r2SCAN+rVV10 gives KLiNb2O6 (space group P-3) a theoretical density of 3.70 g/cm³ and a cohesive energy of 6.06 eV per atom.